{"compound": "orthorhombic Nb2Co2Ga", "space_group": "Immm, orthorhombic", "method": "r²SCAN", "imaginary dielectric function ε_2 (interband only) at 3 eV": 20, "imaginary dielectric function ε_2 (interband only) at 5 eV": 12}
{"compound": "ScIrSi2", "space_group": "Pnma", "method": "r²SCAN", "imaginary dielectric function ε_2 (interband only) at 3 eV": 19, "imaginary dielectric function ε_2 (interband only) at 5 eV": 12}